We ran r2SCAN ΔSCF on a Ti atom (bonded to 4 N at 2.02 to 2.11 Å and 1 O at 2.11 Å; 3.0 Å from the defect's centre; in the electrode's outer plane that the polarization points towards) at a Ti vacancy (in the electrode's outer plane that the polarization points towards) in a stack of TiN(111)/o-Hf0.5Zr0.5O2/TiN(111) capacitor (remark: atoms' shifts narrowly missed their lab check; one small model of the interface; atoms move off their sites; the stack's own moments are left out) and found that its Ti 2p3/2 core-electron binding energy (CEBE) from the Fermi level, with one-line calibration to experiment is 454.58 eV and its EB(Ti 2p) − mean EB(Ti 2p, defect-free electrode interior) is -0.54 eV.
When BH2OC(CF3)(CHC(CF3)(O))(ads) → BHOC(CF3)(CHC(CF3)(O))(ads) + H(ads) on Ir(100) is calculated with RPBE//rev-vdW-DF2 (remark: not checked against measurements; a lower, chelated state may have been missed), the energy change of the surface reaction, each species adsorbed on its own is -1.54 eV.